Computed values

Sc4P2SbAsO16 [Immm], +2.4% uniaxial strain along [010]
functional: DFT-r2SCAN
d_max from Sb to its first coordination shell: 2.050 angstrom
average strain perpendicular to the loading direction: -0.173 %

RhSbS [Pmn21], -1.5% uniaxial strain along [100]
functional: DFT-r2SCAN
d_max from Sb to its first coordination shell: 2.560 angstrom
average strain perpendicular to the loading direction: 0.457 %

Al2B4As3PSb2 [Cm], -3% uniaxial strain along [010]
functional: DFT-HSE06
d_max from Sb to its first coordination shell: 2.278 angstrom
average strain perpendicular to the loading direction: 0.506 %

β-antimony trioxide, -0.75% uniaxial strain along [001]
functional: DFT-PBEsol
d_max from Sb to its first coordination shell: 2.066 angstrom
average strain perpendicular to the loading direction: 0.133 %

La4PSbAs2 [Cmmm]
functional: DFT-r2SCAN
d_max from Sb to its first coordination shell: 3.211 angstrom